MACE-MPA-0 (machine-learned potential) gives tetragonal Al5Cu4Ru (space group P4/mmm, tetragonal) a bulk modulus K of 136 GPa. r2SCAN predicts that stannite-type CuInMn2Se4 has a net magnetic moment μ of 0.00 μB per atom. EAM (force field) gives orthorhombic AgAu3 (space group Pmm2, orthorhombic) (under 3 GPa) a softest optical mode frequency at q = 0 (negative if unstable) of 55.00 cm-1. TM predicts that trigonal NbVW (space group P3m1, trigonal) has a mean atomic volume of 15.6 Å^3/atom. r2SCAN gives tetragonal Cs2I4Se (space group I4/mmm, tetragonal) (biaxial ε∥ = +1.2%, (001) plane) a softest optical mode frequency at q = 0 (negative if unstable) of 16.32 cm-1, an average ε∞ of 3.490 and a static refractive index n(0) averaged over directions of 1.868. SCAN gives hexagonal Al6CoSi2 (space group P-62m, hexagonal) (in the unit cell of CoGa2Al6) a density of states within about 0.2 eV of the Fermi energy of 0.338 states/eV per atom. PBEsol gives monoclinic Au2GeS3 (space group Cc, monoclinic) (remark: doubtful: the gap is so narrow that the bands may be inverted) a harmonic mean of the directional hole effective masses of 0.362 m0. MACE-MPA-0 (machine-learned potential) predicts that tetragonal Al3CoNiRu (space group P4mm, tetragonal) (biaxial ε∥ = -1%, (110) plane) has a softest optical mode frequency at q = 0 (negative if unstable) of 123.6 cm-1. PET-MAD-S 1.6+D3(BJ) (machine-learned potential) predicts that trigonal AgCsF6Pt (space group P312, trigonal) has an E_f of -1.89 eV atom⁻¹. rev-vdW-DF2 gives rhombohedral GaSe3Y (space group R3m, rhombohedral) (in the unit cell of YInSe3) (remark: doubtful: the gap is so narrow that the bands may be crossed or inverted) a theoretical band gap of 0.05 eV. r2SCAN predicts that hexagonal BaCdGa (space group P6_3/mmc, hexagonal) (in the unit cell of BaCdSn) (remark: without LO-TO splitting) has a highest-frequency Γ mode without LO–TO splitting of 117 cm-1. MS1 predicts that cubic Fe4ScTi (space group F-43m, cubic) (remark: doubtful) has a density of states within about 0.2 eV of the Fermi energy of 0.550 states/eV per atom, a spin polarisation near the Fermi level of -2.52 % and a maximum local spin moment of 2.157 μB. HSE06+BSE predicts that hexagonal Cl2IK (space group P6_3/mmc, hexagonal) has a binding energy of the lowest Q = 0 exciton of 2.486 eV. r²SCAN+SOC predicts that orthorhombic C2MoSiW2 (space group Amm2, orthorhombic) (remark: doubtful: it includes the strain energy of another functional's geometry) has an E_f of -0.01 eV atom⁻¹. PBEsol gives Ca4Ga6O13 (space group I-43m) a static εr of 7.5. PBEsol gives rhombohedral ordered Cd0.2Zn0.8S0.6Te0.4 (space group R3m, rhombohedral) a bulk modulus K of 60 GPa. PBEsol predicts that tetragonal ordered AlP0.25As0.5Sb0.25 (space group P-42m, tetragonal) has a theoretical lowest direct band-gap energy E_dir of 0.537 eV. PBEsol predicts that Hf2MoN (space group Immm) has an E_f of -0.72 eV atom⁻¹. PBEsol gives Nb4Se3S (space group P-6m2) (at 15 GPa) (remark: doubtful: the average over energy may be far from the value at the Fermi level itself, and can even change the other way) a density of states within about 0.2 eV of the Fermi energy of 0.504 states/eV per atom. r²SCAN+rVV10 predicts that trigonal ordered TiS0.4Se1.2Te0.4 (space group P3m1, trigonal) (+2% (0001) biaxial strain, out-of-plane dimension fixed) (remark: without LO-TO splitting) has a highest-frequency Γ mode without LO–TO splitting of 346 cm-1. DD-r²SCANH gives thortveitite (O7Sc2Si2) (biaxial ε∥ = +2.4%, (001) plane) a theoretical band gap of 7.86 eV. HSE06 gives GaAlN2 (space group P4/mmm) (at 12 GPa) (remark: without LO-TO splitting) a highest-frequency Γ mode without LO–TO splitting of 720 cm-1. r2SCAN gives Pt4AlGa3Ge4 (space group P-43m) an a of 5.957 angstrom, a calculated density of 10.27 g/cc, a mean NN distance of 2.568 angstrom, a minimum distance from Al to its nearest neighbors of 2.545 angstrom and a maximum distance from Al to its first-shell neighbors of 2.545 angstrom. PBEsol predicts that cubic BaCaO6SrW (space group F-43m, cubic) has a mean atomic volume of 14.3 Å^3/atom. HSE06 predicts that rhombohedral Be3HgS3Se (space group R3m, rhombohedral) has a theoretical lowest direct band-gap energy E_dir of 2.233 eV. r2SCAN gives tetragonal Ga2InP3 (space group I-4m2, tetragonal) (under 8 GPa) a mean atomic volume of 20.2 Å^3/atom. PET-OMAD-S+D3(BJ) (machine-learned potential) gives tetragonal ordered Mg0.2Cd0.8Te (space group I-4, tetragonal) a stiffness matrix element C44 of 17.26 GPa, a ν_VRH of 0.377, a longitudinal sound speed in the polycrystalline material of 3.243 km/s, a polycrystalline transverse sound velocity of 1.440 km/s and a Debye temperature derived from elastic moduli of 151.1 K. PBEsol predicts that TlMgYCl6 (space group P312) (remark: doubtful) has a CBM effective mass of 1.36 m0. PBEsol gives WZr3Si3Ge (space group Pm) a density of states within about 0.2 eV of the Fermi energy of 0.540 states/eV per atom, a polycrystalline shear modulus in the Voigt-Reuss-Hill approximation of 80.87 GPa, a polycrystalline Young's modulus (Hill) of 208.1 GPa, a ν_VRH of 0.287, a longitudinal sound speed in the polycrystalline material of 5.930 km/s and a polycrystalline transverse sound velocity of 3.242 km/s. PET-OMat-S (machine-learned potential) gives MgSc4C2S (space group P-6m2) a stiffness matrix element C44 of 17.15 GPa, a ν_VRH of 0.279, a longitudinal sound speed in the polycrystalline material of 6.326 km/s, a polycrystalline transverse sound velocity of 3.504 km/s and a Debye temperature derived from elastic moduli of 446.5 K. PBEsol gives Y4Te3SeF4 (space group Cm) (remark: doubtful) a CBM effective mass of 0.42 m0. SevenNet-0 (machine-learned potential) gives tetragonal Mo5V3 (space group P4/mmm, tetragonal) (biaxial ε∥ = -0.5%, (001) plane) (remark: without LO-TO splitting) a highest-frequency Γ mode without LO–TO splitting of 222 cm-1.